With r²SCAN+rVV10, we obtain for the reaction NH3(g) + C2H5* → NH2* + C2H6(g) (exchange with a surface group; the molecule's H atom bonds to the surface group's C atom, and the rest of the molecule stays on the surface) at a surface Al atom on AlN(11-20), otherwise clean (a neighbouring N bears H, 1.07 nm² cell) a ZPE correction to the activation energy relative to the adsorbed state of -0.13 eV, a zero-point correction to E_TS − E(separated reactants) of -0.02 eV, a ZPE contribution to the adsorption energy of the intact reactant of 0.11 eV and a zero-point energy correction to the reaction energy (separated reactants to separated products) of 0.06 eV.
With r²SCAN+rVV10, we obtain for the reaction WF6 → WF5* + F* (dissociative adsorption) on bare monoclinic HfO2(-111) (1.31 nm² cell) a ZPE correction to the activation barrier, relative to the adsorbed state of -0.02 eV, a zero-point vibrational contribution to the energy of the activated complex, relative to the separated reactants of 0.04 eV, a change in zero-point energy on adsorption, before reaction of 0.05 eV and a ΔZPE of reaction (separated reactants → product) of 0.04 eV.
With r²SCAN+rVV10, we obtain for the reaction F* + SiF3* → SiF4 (ligand's removal by a reducing agent's fragment; following SiF4 → SiF3* + F*; the grafted Si is bonded to three W of the surface) on bare W(110) surface (1.13 nm² cell) (remark: the saddle covers only part of the step) a zero-point energy correction to the activation energy of -0.01 eV.
With r²SCAN+rVV10, we obtain for the reaction O-H* + VOCl3 → O-VOCl2* + HCl (first ligand exchange) on hydroxylated α-Al2O3(0001) with 15.3 bridging OH/nm² (1.37 nm² cell) (remark: the saddle covers only a later part of the step) a ΔE_ZPE for the forward barrier, measured from the beginning of the path of -0.06 eV and a zero-point vibrational contribution to the energy of the activated complex, relative to the separated reactants of -0.07 eV.
With r²SCAN+rVV10, we obtain for the reaction O-Zr(C5H5)(NMe2)2* + O3 → O-Zr(C5H5)(NMe2)(NMeCH2-OOOH)* (oxidant's insertion; following O-H* + ZrCp(NMe2)3 → O-Zr(C5H5)(NMe2)2* + HNMe2; the grafted Zr is bonded to two O of the surface) on hydroxylated m-ZrO2(-111) with 4.5 bridging OH groups per nm² (1.33 nm² cell) (remark: an electron probably moves on adsorption; other bonds change too; the surface has already gained unpaired spins) a ZPE correction to the activation barrier, relative to the adsorbed state of -0.12 eV.
Calculations on the etch step (*O)SiF3 + HF(g) → *OH + SiF4(g) (HF breaking the last Si-O back bond; once the site has reacted with 2 HF) on amorphous SiO2 surface with 4.1 fluorine atoms per square nanometer (at the Si that starts bonded to F at 1.56, F at 1.57, F at 1.57 and O at 1.60 Å, whose 1.60 Å bond breaks, 1.45 nm² cell) with r²SCAN+rVV10 (remark: one patch of a glass that a learned potential made; one site of one small amorphous model; the surface is metastable, as it has a lower form) yield a zero-point energy correction to the barrier relative to the adsorbed reactant of -0.06 eV, a zero-point energy difference, transition state minus isolated reactants of 0.01 eV, a change in zero-point energy upon adsorption, before reaction of 0.07 eV and a zero-point energy correction to the reaction energy from separated reactants to separated products of 0.07 eV.
With r²SCAN+rVV10, we obtain for the reaction Si2H5* + H* → SiH2* + SiH4(g) (elimination from an adsorbed fragment; the group's SiH3 leaves with the other site's H) at two bonded surface atoms (Ge-Si2H5 and Ge-H) on H-terminated Ge(110) except at the reaction site (1.36 nm² cell) a zero-point energy correction to the activation energy of -0.09 eV.
Calculations on the reaction H* + H* → H2(g) (recombinative desorption) at two top atoms that face each other across a trough (Al-H and Sb-H) on otherwise clean AlSb(110) (1.61 nm² cell) with r²SCAN+rVV10 yield a zero-point energy correction to the activation energy of -0.08 eV and a zero-point correction to ΔE_rxn, to the separated products of -0.08 eV.
Calculations on the etch step (*NH)2(*O)Si(OH) + HF(g) → (*NH)2SiF(OH) + *OH (HF breaking the Si-O back bond) on amorphous Si2N2O with 1.7 NH2, 3.4 OH and 3.4 NH per nm² (at the Si that starts bonded to O at 1.62, O at 1.66, N at 1.70 and N at 1.73 Å, whose 1.66 Å bond breaks, 1.18 nm² cell) with r²SCAN+rVV10 (remark: one patch of a glass that a learned potential made; one site of one small amorphous model; the surface is metastable, as it has a lower form) yield a zero-point energy correction to the barrier relative to the adsorbed reactant of 0.02 eV, a zero-point energy difference, transition state minus isolated reactants of 0.07 eV and a change in zero-point energy upon adsorption, before reaction of 0.05 eV.
With r²SCAN+rVV10, we obtain for the reaction Pt(MeCp)Me3 → Pt(MeCp)Me2* + Me* (dissociative adsorption) on bare Cu(111) surface (0.88 nm² cell) (remark: crowded by its periodic images) a ZPE correction to the activation barrier, relative to the adsorbed state of -0.05 eV and a zero-point vibrational contribution to the energy of the activated complex, relative to the separated reactants of -0.10 eV.
With r²SCAN+rVV10, we obtain for the ligand transfer F* + AlH(CH3)2 → H* + AlF(CH3)2, which hands H to a top Al atom (originally bonded to 4 F and 2 O) on amorphous AlOF (a-AlOF) (1.39 nm² cell) (remark: one site of one small amorphous model; the saddle may be that of another motion; the starting site has a lower form) a ZPE correction to the activation energy from the adsorbed state of -0.08 eV and a zero-point contribution to the energy of the transition state above the separated reactants of 0.03 eV.
Calculations on the etch step (*N)2(*NH)Si(NH2) + HF(g) + NH3(g) → (*N)2SiF(NH2)···*NH2 + NH3(g) (HF adding across the Si-N back bond (to *NH), with NH3 as the proton's relay) on non-crystalline Si3N4 with surface concentrations [NH2] = 4.3 nm⁻² and [NH] = 4.3 nm⁻² (at the Si that starts bonded to N at 1.71, N at 1.71, N at 1.81 and N at 1.85 Å, 1.16 nm² cell) with r²SCAN+rVV10 (remark: one patch of a glass that a learned potential made; one site of one small amorphous model; other bonds change too; the saddle covers only a later part of the step; the surface is metastable, as it has a lower form) yield a zero-point energy correction to the barrier relative to the adsorbed reactant of 0.03 eV and a zero-point energy difference, transition state minus isolated reactants of 0.23 eV.
With r²SCAN+rVV10, we obtain for the reaction Si2Cl6 → SiCl3* + SiCl3* (dissociative adsorption; SiCl3 = trichlorosilyl) on pristine amorphous InGaZnO4 (1.16 nm² cell) (remark: one patch of a glass that a learned potential made) a ZPE correction to the activation energy relative to the adsorbed state of -0.02 eV, a zero-point correction to E_TS − E(separated reactants) of 0.02 eV, a ZPE contribution to the adsorption energy of the intact reactant of 0.03 eV and a ΔZPE of reaction from the separated reactants to the product of 0.03 eV.
Calculations on the ligand transfer F* + AlH(CH3)2 → H* + AlF(CH3)2, which hands H to a top Al atom (originally bonded to 6 F) on 6-fold site of α-AlF3(01-12) (1.92 nm² cell) with r²SCAN+rVV10 yield a ZPE(TS) − ZPE(IS), with IS the start of the reaction path of -0.04 eV, a zero-point contribution to the energy of the transition state above the separated reactants of 0.09 eV, a ZPVE correction to the adsorption energy before reaction of 0.13 eV and a zero-point energy correction to the reaction energy, from separated reactants to separated products of 0.03 eV.
With r²SCAN+rVV10, we obtain for the etch step *RuF + *F → RuF2(g) (the Ru is an adatom, and takes F from the terrace) on RuAl(110) with 1.0 F per nm² on its terrace (1.00 nm² cell) (remark: r2SCAN+rVV10's magnetism here may be an artefact) a ZPE correction to the activation energy of 0.00 eV.
With r²SCAN+rVV10, we obtain for the reaction As(CH3)3(g) → As(CH3)2* + CH3* (dissociative adsorption; As(CH3)2 goes to the P atom and CH3 to the In atom) at two bonded surface atoms (bare In and bare P) on clean (110) surface of InP (1.47 nm² cell) a ZPE correction to the activation energy relative to the adsorbed state of -0.10 eV, a zero-point correction to E_TS − E(separated reactants) of -0.05 eV, a ZPE contribution to the adsorption energy of the intact reactant of 0.05 eV and a ΔZPE of reaction from the separated reactants to the product of -0.01 eV.
Calculations on the reaction GeH3SiH3(g) + H* → SiH3* + GeH4(g) (exchange with a surface group; the molecule's Si atom gives one of its own H atoms to the leaving group, and takes the surface's) at a surface Si atom on hydrogen-covered (111) surface of silicon (1.15 nm² cell) with r²SCAN+rVV10 yield a ZPE correction to the activation energy relative to the adsorbed state of -0.05 eV, a zero-point correction to E_TS − E(separated reactants) of -0.04 eV, a ZPE contribution to the adsorption energy of the intact reactant of 0.01 eV and a zero-point energy correction to the reaction energy (separated reactants to separated products) of -0.02 eV.
With r²SCAN+rVV10, we obtain for the reaction O-La(iPrCp)2* + H2O → O-La(iPrCp)(OH)* + iPrCpH (co-reactant's ligand exchange; following O-H* + La(iPrCp)3 → O-La(iPrCp)2* + iPrCpH; the grafted La is bonded to one O and two OH of the surface) on hydroxylated hexagonal La2O3(0001) at a coverage of 10.0 OH per nm² (1.20 nm² cell) a ZPE correction to the activation barrier, relative to the adsorbed state of -0.13 eV, a zero-point vibrational contribution to the energy of the activated complex, relative to the separated reactants of -0.04 eV, a change in zero-point energy on adsorption, before reaction of 0.09 eV and a zero-point energy correction to the reaction energy from the separated reactants to the separated products of 0.07 eV.
Calculations on the reaction OH* + N2H4 → NHNH2* + H2O (surface group's replacement) on hydroxylated rutile SnO2(110) with 4.7 terminal OH and 4.7 bridging OH per nm² (1.29 nm² cell) with r²SCAN+rVV10 (remark: charge probably enters the slab's conduction band, so it's sensitive to the k-mesh and method; sensitive to the slab's thickness) yield a ZPE correction to the activation barrier, relative to the adsorbed state of -0.10 eV and a zero-point vibrational contribution to the energy of the activated complex, relative to the separated reactants of -0.01 eV.
With r²SCAN+rVV10, we obtain for the etch step CH3Cl(g) → CH3 (on 1 Al) + Cl (on 1 Al and 2 Ni) (CH3Cl breaking its C-Cl bond) on bare NiAl(110) surface (0.92 nm² cell) a ZPE correction to the activation energy from the adsorbed state of -0.10 eV, a zero-point contribution to the energy of the transition state above the separated reactants of -0.08 eV, a ZPVE correction to the adsorption energy before reaction of 0.02 eV and a ΔZPE of reaction (separated reactants → product) of -0.05 eV.
Calculations on the ligand transfer F* + AlCl(CH3)2 → CH3* + AlFCl(CH3), which hands CH3 to the added Ga atom (originally bonded to 6 F) on GaF3(01-12) with an extra GaF3 formula unit (2.01 nm² cell) with r²SCAN+rVV10 yield a ZPE correction to the activation energy from the adsorbed state of -0.01 eV, a zero-point contribution to the energy of the transition state above the separated reactants of 0.04 eV, a ZPVE correction to the adsorption energy before reaction of 0.05 eV and a zero-point energy correction to the reaction energy, from separated reactants to separated products of 0.03 eV.
With r²SCAN+rVV10, we obtain for the ligand transfer F* + SiCl2(CH3)2 → Cl* + SiFCl(CH3)2, which hands Cl to a top Ca atom (originally bonded to 7 F) on CaF2(111) surface (1.52 nm² cell) a ZPE correction to the activation energy from the adsorbed state of 0.02 eV, a zero-point contribution to the energy of the transition state above the separated reactants of 0.04 eV, a ZPVE correction to the adsorption energy before reaction of 0.03 eV and a zero-point energy correction to the reaction energy, from separated reactants to separated products of 0.01 eV.
Calculations on the reaction NH3(g) + H* → NH2* + H2(g) (exchange with a surface group; the molecule's H atom bonds to the surface group's H atom, and the rest of the molecule stays on the surface) at a surface In atom on hydrogen-terminated InN(0001) surface (H on three top atoms in four, 1.30 nm² cell) with r²SCAN+rVV10 (remark: the saddle covers only a later part of the step; the saddle may be that of another motion) yield a ZPE correction to the activation barrier, relative to the adsorbed state of -0.14 eV and a zero-point vibrational contribution to the energy of the activated complex, relative to the separated reactants of -0.03 eV.
Calculations on the reaction SiH4(g) + NH2* → NH(SiH3)* + H2(g) (exchange with a surface group; the molecule's Si atom gives one of its own H atoms to the leaving group, and takes the surface's) at a surface Ga atom on otherwise bare GaN(10-10) (a neighbouring N bears H, 1.32 nm² cell) with r²SCAN+rVV10 (remark: the reference surface relaxed to a lower form; the saddle covers only a later part of the step; the surface rearranged as it relaxed) yield a ΔE_ZPE for the forward barrier, measured from the beginning of the path of -0.28 eV and a zero-point vibrational contribution to the energy of the activated complex, relative to the separated reactants of -0.21 eV.
Calculations on the etch step (*C)3Si• + CH3F(g) → (*C)3SiF + CH3(g) (the dangling bond taking F from CH3F) on 4H-SiC(0001) with a monolayer of H (one on each outermost Si atom) (0.98 nm² cell) with r²SCAN+rVV10 (remark: on the hexagonally stacked one of this polytype's two terraces) yield a zero-point energy correction to the barrier relative to the adsorbed reactant of -0.07 eV, a zero-point energy difference, transition state minus isolated reactants of -0.06 eV, a change in zero-point energy upon adsorption, before reaction of 0.01 eV and a zero-point energy correction to the reaction energy from separated reactants to separated products of -0.16 eV.